Within ωB97X-D3(BJ), the gas-phase abstraction Pt(CH3)3Cp + F → Pt(CH2)(CH3)2Cp + HF is found to have a Hirshfeld charge of Pt in the first product of 0.50 e, a F–H internuclear separation for the new bond in the second-listed product of 0.93 Å, a second-product Mayer bond order for the newly created F–H bond of 0.97 and a Hirshfeld charge on F in the second product of -0.22 e.
the gas-phase reaction between Pt(CH$_{3}$)$_{2}$(CO)$_{2}$ and NH$_{2}$ yielding Pt(CH$_{2}$)(CH$_{3}$)(CO)$_{2}$ and NH$_{3}$ by abstraction was studied in ωB97X-D3(BJ), where its Hirshfeld charge of Pt in the first product equals 0.25 e, its N–H internuclear separation for the new bond in the second-listed product equals 1.01 Å, its second-product Mayer bond order for the newly created N–H bond equals 1.00 and its Hirshfeld charge on N in the second product equals -0.33 e.